Calculated properties

amorphous In-Ga-Zn oxide (In:Ga:Zn = 4:1:1), O vacancy (charge +1; the missing O was bonded to 2 In and 1 Ga; nearest metals In at 1.9 Å, In at 2.0 Å, Ga at 2.8 Å, In at 3.2 Å and In at 4.0 Å)
functional: HSE06 on r2SCAN geometries
remark: not checked against measurements; a learned potential made the glass; it may ionize in a larger cell; this form is never the stable one in HSE06
square root of the second central moment of the full EPR spectrum due to In, Ga and H hyperfine interactions: 307.3 mT
root-mean-square width of the entire electron spin resonance spectrum arising from indium, gallium and hydrogen hyperfine interactions (neglecting the nucleus that broadens it most): 167.4 mT
spin-density participation ratio normalised to a cell of about 170 atoms: 0.054

the product complex of the gas-phase reaction Al(CH3CH(CH3)O)(CH3)2 + HOSiH2OSiH2OH → Al(OSiH2OSiH2OH)(CH3)2 + CH3CH(CH3)OH, singlet; second reactant: a molecular model of a pair of neighbouring silanols; surface modeled: silica
functional: ωB97M-V//ωB97X-D3(BJ)
remark: not checked against measurements
H(298 K) − ΣH(free reactants, 298 K): -159.4 kJ mol⁻¹

F⁻-induced Si–N bond scission in Si(OH)F$_{2}$-NHSiH$_{3}$ (a cluster representing silicon nitride) in water, 3 further explicit waters, etchant at 1 mol/L, an alternative to the lowest path found, associative path
functional: PBE0-D3(BJ)/SMD//B3LYP-D4
remark: this method missed its lab check; ωB97M-V's Si-N barriers are far below those from measured etch rates
Gibbs energy of activation at 25 °C taken as the largest increase from the reactants or any preceding minimum: 56.0 kJ mol⁻¹

interstitial O$_{2}$ molecule in a-InZnO with In:Zn = 1:3, at a site beside a void where it rests at charge 0 as a triplet O2 molecule, with O bonded to no metal, and O bonded to Zn at 2.47 Å
functional: r²SCAN
remark: a learned potential made the glass; not checked against measurements, and a related check on crystals missed; one site in one model; includes a lasting rearrangement of the glass
(0/2-) defect level below the bottom of the conduction band: 0.07 eV
(-/2-) defect level below the bottom of the conduction band: -0.05 eV

hydroxylated α-Al$_{2}$O$_{3}$(0001) slab bearing 15.3 bridging OH per square nanometer of surface, band of the O-H stretch of hydrogen-bonded OH bonded to two Al (2 modes per cell) at the reacting site before the step O-H* + HfCl4 → O-HfCl3* + HCl, 1.4 nm² cell
functional: PBEsol
d$_{avg}$ of the bonds involved in the stretching mode: 0.989 Å

bixbyite In$_{2}$O$_{3}$, selenium dopant on an oxygen site (SeO), neutral
functional: PBEsol
on-site IFC of Se (softest axis): 7.8 eV/Å²
intermediate principal value of the onsite force-constant tensor Φ$_{ii}$ of the selenium atom: 10.7 eV/Å²
on-site IFC of Se (stiffest axis): 23.1 eV/Å²

diamond cubic Si, sulfur–nitrogen defect pair (SSi–NSi), charge 0, C3v symmetry, local vibrational mode: the only one, 2-fold degenerate
functional: HSE06 at r2SCAN's lattice
harmonic frequency calculated in the 64-atom host supercell with one k-point: 685 cm-1

monoclinic (P21/c) Hf0.5Zr0.5O2 with Gd on 3.12% of the cation sites, Ga on 3.12% of the cation sites and compensating vacancies on 1.56% of the O sites, stress-free, one quasi-random Hf15Zr15GdGaO63 cell
functional: HSE06 on r2SCAN+rVV10 geometries
remark: not checked against measurements; 4f levels left out
shift of the highest occupied level from its position in the polar Pca2_1 phase, using anion alignment: -0.02 eV
conduction band edge relative to that of the polar Pca21 phase, with levels aligned at the anions: 0.14 eV